Calculated properties

According to r2SCAN+rVV10//rev-vdW-DF2, HF on O-precovered Mo(110) (8.0 O/nm²) (1.12 nm² cell) (remark: the same calculation in rev-vdW-DF2 missed its lab check on clean surfaces) has a chemisorption or physisorption energy (negative if bound) of -0.53 eV and a ΔE_ads relative to the clean surface (positive = weaker adsorption) of -0.12 eV.

At the transition-state theory with Eckart tunneling on ωB97M-V//ωB97X-D3(BJ) level, the gas-phase reaction HfI4 + Si(OH)(OSiH3)3 → Hf(OH)I3 + SiI(OSiH3)3 (second reactant: a molecular model of a lone silanol; surface modeled: silica) (remark: not checked against measurements; another of the model's groups binds in the highest saddle, which may lie too low) shows a decadic logarithm of the fraction of reactive collisions in the infinite-pressure limit at 100 °C of -10.9, a decadic logarithm of the fraction of reactive collisions in the infinite-pressure limit at 200 °C of -10.3, a decadic logarithm of the fraction of reactive collisions in the infinite-pressure limit at 300 °C of -9.9 and a decadic logarithm of the fraction of reactive collisions in the infinite-pressure limit at 400 °C of -9.6.

At the ωB97M-V/SMD//B3LYP-D4 level, the second transition state in the aqueous cleavage of the Si-Si bond of Si(OSiH3)3-SiH3 (a cluster model of silicon under its native oxide) by HF2⁻ (3 further explicit waters, etchant at 1 mol/L, associative path; at this point: Si-Si breaks) shows a Si–Si(leaving group) Wiberg bond index of 0.28, an IAO net charge q(Si) of the central atom of 1.87 e and an IAO-derived partial atomic charge on the Si being displaced of -0.16 e.

According to r2SCAN+rVV10, one Ar atom in SiO₂ with an amorphous structure (at one cell's bottleneck, in a ring of 8 Si and 8 O atoms, centred 2.03 Å from the nearest atom of the undisturbed glass, closest contact Ar to O 2.62 Å, at the transition state) (remark: a learned potential made the glass) has a highest harmonic normal-mode frequency of the gas species with the glass network fixed of 230 cm-1 and a 2nd highest harmonic frequency from the guest-only partial Hessian of 160 cm-1.

At the HSE06 on r2SCAN geometries level, an O atom (bonded to 3 Ga; 3.75 Å from the defect) at an O vacancy (charge +2; the missing O was bonded to 2 Ga and 1 Zn; nearest metals Ga at 2.0 Å, Zn at 2.4 Å, Ga at 2.9 Å, Ga at 3.0 Å and Ga at 3.1 Å) in amorphous gallium zinc oxide with an atomic Ga:Zn ratio of 5:1 (remark: such values missed their lab check; a learned potential made the glass; includes a lasting rearrangement of the glass) shows a ¹⁷O NMR quadrupolar coupling parameter C_Q of 6.09 MHz.

According to PBEsol on r2SCAN+rVV10 geometries, cerium substituting for aluminum at the 180-degree domain wall on (101̄0) in wurtzite AlN (the zigzag inversion boundary IDB*, charge +1, one defect per 93 Å² of wall, wall moving held flat) (remark: not checked against measurements) has a barrier to domain-wall motion in the defect-free reference, same wall area of 2.868 eV.

At the r2SCAN+rVV10 level, Si(nPr)(OMe)3 adsorbed on bare RuO2(110) (coverage 0.85 per nm², intact) (remark: the slab's magnetism is unchecked; the slab's magnetism is probably much exaggerated) shows a shortest O-Ru bond length between adsorbate and surface of 2.17 Å, a largest change in Si-O bond length on adsorption of 0.056 Å, a largest change in C-O bond length on adsorption of 0.037 Å and a largest change in Si-C bond length on adsorption of -0.015 Å.

At the r2SCAN + SOC + Boltzmann transport with a constant mean free path level, ZrBeSi (P63/mmc) (r2SCAN structure) (remark: the same calculation in r2SCAN missed its lab check) shows an ordinary RH (B ∥ a, B → 0, 295 K) of -2.40 ×10⁻¹⁰ m³/C, a low-field ordinary RH (295 K, H ∥ c) of -23.6 ×10⁻¹⁰ m³/C and an orientation-averaged normal Hall coefficient at 295 K (low field, negative for n-type conduction) of -9.47 ×10⁻¹⁰ m³/C.

At the ωB97M-V//ωB97X-D3(BJ) level, the gas-phase dissociation SiMe(CF3) → Si(CF3) + CH3 (remark: not checked against measurements) shows a D_0 of 3.36 eV.

According to DFT (r2SCAN), an O atom (bonded to 3 In and 1 Ga; 3.16 Å from the defect) at an O vacancy (charge 0; the missing O was bonded to 3 In and 1 Ga; nearest metals In at 1.7 Å, Ga at 1.7 Å, In at 2.6 Å, In at 2.8 Å and In at 3.5 Å) in amorphous 3:1:1 indium-gallium-zinc oxide (remark: such values missed their lab check; a learned potential made the glass) has a ¹⁷O NMR quadrupolar coupling parameter C_Q of -3.97 MHz and a quadrupolar asymmetry parameter ηQ of 0.58.

At the r2SCAN+rVV10 level, the reaction O-SiH2I* + H2O → O-SiH2(OH)* + HI (co-reactant's ligand exchange; following O-H* + SiH2I2 → O-SiH2I* + HI; the grafted Si is bonded to one O of the surface) on amorphous InGaZnO₄ with a surface OH concentration of 6.9 per nm² (1.16 nm² cell) (remark: this method missed its lab check on barriers; a higher saddle may lie on the way; a lower path may exist; one patch of a glass that a learned potential made) shows an Ea (relative to an intermediate) of 1.02 eV, a TS energy vs. separated reactants of -0.11 eV, an Ea,rev (from an intermediate) of 1.42 eV and an Ea,overall incl. desorption (largest energy increase from any state to a later one) of 1.52 eV.

According to r2SCAN+rVV10//rev-vdW-DF2, the reaction Al(C2H5)(acac)* → Al(acac)* + C2H5* on Al/Ir-terminated IrAl(110) (acac: acetylacetonate) (remark: this method puts whole depositions too far uphill) has a ΔE of reaction with adsorbates at infinite separation of 0.19 eV.

According to r2SCAN+rVV10, aluminum and fluorine co-doped monoclinic ZrO₂ (P21/c) with cation-site and anion-site dopant fractions of 12.5% and 6.25% respectively (stress-free, one quasi-random Zr28Al4O60F4 cell) has a mean net Bader charge of Al of 2.60 e, a mean net Bader charge of Zr of 2.69 e, a mean net Bader charge of O of -1.37 e and a mean net Bader charge of F of -0.85 e.

At the DFT (PBEsol) level, Zn and V co-doped wurtzite AlN (8.33% and 4.17% of cation sites, respectively) (stress-free, one quasi-random Al42Zn4V2N48 cell, uniform polarization reversal through the layered hexagonal structure) (remark: the same calculation in r2SCAN+rVV10 missed its lab check; real films switch at far lower fields) shows an intrinsic coercive field for forward switching, from the steepest slope of the energy path of 25.1 MV/cm and an intrinsic coercive field from max. dE/dP along the path, backward switching of 24.9 MV/cm.

According to DD-PBE0 on HSE06 geometries, an interstitial H atom complexed with a La dopant on a Hf site (Hᵢ–La_Hf) in monoclinic HfO₂ (charge +1, spin 1/2, about C1 symmetry, nucleus: H with 1 O at 0.98 Å, 1 Hf at 2.33 Å and 1 La at 2.85 Å, part of the defect, 3.95 Å from the atom with the most spin) has an A_iso(¹H) of -0.02 MHz, a ¹H anisotropic hyperfine constant b (A∥ = a + 2b) of 0.86 MHz and a local spin population from Voronoi analysis of 0.000 electrons.

According to RPBE//rev-vdW-DF2, the reaction H2O* + Cl* → HCl* + OH* on Si-terminated tetragonal MoSi2(112) (remark: a lower minimum lies just before the saddle) has an activation barrier from reactants adsorbed at infinite separation of 0.40 eV.

At the PBE0-D3(BJ) level, the gas-phase reaction Te(OMe)2 → Te(OMe) + OMe (remark: not checked against measurements) shows a bond dissociation energy at 298 K (as an enthalpy) of 217.6 kJ/mol and a reaction entropy at 298 K and 1 bar of 167 J/(mol K).

According to r2SCAN+rVV10, rock-salt AlN doped with 4.17 at.% Y (cation basis) (stress-free, one quasi-random Al46Y2N48 cell) has a V/N_cation of 17.03 Å3.

At the PBEsol with a finer k-mesh on r2SCAN+rVV10 geometries level, a short-circuited metal-insulator-metal stack (metal: Al(111), insulator: wurtzite Al₀.₆₇Sc₀.₃₃N(0001)) (8 cation planes thick, ordered alloy with zigzag chains of the rarer cation, fcc Al strained to fit the film, abrupt single-domain model, with 1/3 N added for each outermost cation at its top interface, polarized away from the top interface) (remark: the same calculation in HSE06 missed its lab check; an electrode reconstructed) shows an electron Schottky barrier height with polarization pointing away from the interface of 0.59 eV, an electron Schottky barrier height with polarization pointing toward the interface of 0.84 eV, a hole Schottky barrier height with polarization pointing away from the interface of 2.29 eV and a p-type Schottky barrier with polarisation pointing towards the interface of 2.03 eV.

According to DFT (r2SCAN), hexagonal SiC (4H, P6₃mc) with 1.3×10²¹ In atoms/cm³ occupying 2.78% of the Si positions (periodic array of neutral dopants, site beside 4 C (hexagonal), at the undoped r2SCAN lattice, site symmetry 3m, no spin-orbit coupling) (remark: not checked against measurements) has a calculated Eg (undoped host) of 2.605 eV.

According to r2SCAN+rVV10, PCl3 adsorbed on Si(100)-(2×1) with Cl-Si-Si-Cl surface dimers (one Cl per dimer atom) (1.18 nm² cell) (remark: not checked against measurements) has a molecular ΔE_ads (negative for binding) of -0.29 eV.

According to optB88-vdW//rev-vdW-DF2, W(110) with adsorbed WHCl₅ (remark: the same calculation in rev-vdW-DF2 missed its lab check; a pose with a barely broken bond is lower; some starts fell apart, so it may be short-lived) has a formation energy, ΔE_form, using solid W, HCl gas and H₂ gas as references of -6.06 eV.

At the hybrid DFT (HSE06) level, a Ru dopant on a Cu site (Ru_Cu) in Cu₂O (Pn3̄m, no. 224) shows a zero-phonon line energy E_ZPL for capture of an electron by the defect with charge +1 of 1.39 eV, a Franck–Condon relaxation energy on electron trapping by the +1 charge state of 0.09 eV, a free-to-bound emission peak (radiative electron capture, initial q = +1) of 1.30 eV and a PL band width W(300 K) for electron capture by the +1 state of 0.16 eV.

At the DFT (r2SCAN) level, a Ga atom (bonded to 5 O; to 4 O without the defect; 3.61 Å from the defect) at interstitial H (charge -1; as H on metal; nearest metals Zn at 1.7 Å, Zn at 1.8 Å, Zn at 1.9 Å, Ga at 3.1 Å and Ga at 3.5 Å) in amorphous Ga-Zn oxide (Ga:Zn = 2:1) (remark: not checked against measurements; a learned potential made the glass; usually not the lowest form at this charge; includes a lasting rearrangement of the glass; without the cell's charged background, about 0.2 eV higher per unit of positive charge; with the core hole its sign may differ) shows an initial-state Ga 1s core-level binding energy shift relative to the Ga average in the defect-free film of -0.16 eV and a ΔEB(Ga 1s, initial state) with respect to the same site in the defect-free cell of 0.02 eV.

At the DFT (r2SCAN) level, an O atom (bonded to 2 In and 1 Ga; 3.59 Å from the defect) at an O vacancy (charge 0; the missing O was bonded to 1 In and 2 Ga; nearest metals Ga at 1.6 Å, Ga at 1.7 Å, In at 2.2 Å, In at 3.3 Å and Ga at 3.5 Å) in amorphous indium gallium oxide with an atomic In:Ga ratio of 1:2 (remark: not checked against measurements; a learned potential made the glass; with the core hole its sign may differ) shows an initial-state O 1s core-level binding energy shift relative to the O average in the defect-free film of -0.81 eV and a ΔEB(O 1s, initial state) with respect to the same site in the defect-free cell of 0.01 eV.

At the HISS level, H at an interstitial site in amorphous In-Zn oxide (In:Zn = 5:1 at. ratio) (174-atom sample no. 7, Fermi level at the conduction band minimum, against ½H2) (remark: a learned potential made the glass; the activation energy is too high, to judge by measurements) shows an E_form,min + E_mig (long-range), charge +1 of 0.05 eV.

According to harmonic transition-state theory on rev-vdW-DF2, the reaction cyclo[CH(O)CH2CHCHCHCH2CH2CH]* → cyclo[CH(O)CH2CHCHCHCHCH2CH]* + H* on Cu(111) (remark: this method missed its lab check on barriers) has a base-10 logarithm of the forward reaction rate constant in s⁻¹ at 200 °C of 7.0, a base-10 logarithm of the forward reaction rate constant in s⁻¹ at 300 °C of 8.1, a base-10 logarithm of the forward reaction rate constant in s⁻¹ at 400 °C of 8.9 and a log10 kb (s⁻¹ per site, unit coverages) at 300 °C of 8.1.

According to DFT (r2SCAN), an O atom (neighbours Zn at 1.98 Å (which has 4 O), In at 2.11 Å (5 O), Zn at 2.12 Å (5 O), In at 2.27 Å (6 O)) in amorphous 2:2:1 indium-gallium-zinc oxide (defect-free, quenched sample 4) (remark: not checked against measurements; a learned potential made the glass) has an initial-state O 1s core-level binding energy shift relative to the O average in the defect-free film of -0.51 eV.

According to a collision-limit estimate on r2SCAN-D4//PBE0-D3(BJ), the gas-phase reaction [Zr(OEt)4]2 → 2 Zr(OEt)4 (remark: not checked against measurements) has a log10 of an upper bound on the high-pressure rate constant in s⁻¹ at 200 °C of 5.5, a log10 of an upper bound on the high-pressure rate constant in s⁻¹ at 300 °C of 8.3 and a log10 of an upper bound on the high-pressure rate constant in s⁻¹ at 400 °C of 10.2.

According to hybrid DFT (HSE06), a Ni dopant on a Si site (Ni_Si) in 3C-SiC (remark: less sure for a partly filled d or f shell; this method missed its lab check) has a (0/+) donor level above the valence band of 0.50 eV, a donor ionization energy (0/+) of 1.73 eV, an acceptor ionization energy (−/0) of 0.94 eV and a (−/0) acceptor level below the conduction band of 1.29 eV.

At the rev-vdW-DF2 level, AlF* on Ru(0001) (1.02 nm² cell) shows a surface work function at 1.0 adsorbates/nm² of 5.75 eV, a q_Bader per adsorbate (average, 1.0 nm⁻²) of 0.93 e, a surface work function at 7.9 adsorbates/nm² of 4.84 eV, a q_Bader per adsorbate (average, 7.9 nm⁻²) of 0.91 e, a surface work function at 11.8 adsorbates/nm² of 4.83 eV and a q_Bader per adsorbate (average, 11.8 nm⁻²) of 1.05 e.

At the RPBE//r2SCAN+rVV10 level, the reaction Sn* + 4 F* + 3 H2(g) → Sn vacancy + SnH3F(g) + 3 HF(g) at a top Sn atom (originally bonded to 5 O and 1 F) on fluorinated rutile SnO₂ (110) facet with 9.3 × 10¹⁴ F atoms/cm² (1.29 nm² cell) (remark: r2SCAN+rVV10 missed its lab check on which materials etch; sensitive to the slab's thickness) shows an overall reaction energy, normalized per atom removed of 3.48 eV.